monoclinic MgV2O6 (space group C2/m), neutral vanadium vacancy, 27-atom supercell, elemental reference states / DFT (PBEsol) (remark: doubtful: it includes the strain energy of another functional's geometry) / formation energy E_f 10.96 eV
BaCl2, (10-10) film, about 14 Å thick, with Br for the outermost Cl / PBE+D3(BJ) / CBM depth below vacuum 2.45 eV
cubic HgTe (110) surface (space group F-43m), film thickness 6.9 Å / HSE06 hybrid DFT / computed band gap 1.42 eV; vs expt.: bulk HgTe (F-43m): band gap = 0.0 eV (300 K)
tetragonal ScBSe3 (100) surface (space group I-4m2), film thickness 3.6 Å / DFT-LDA (remark: doubtful: it includes the strain energy of another functional's geometry) / surface energy γ 0.58 J/m^2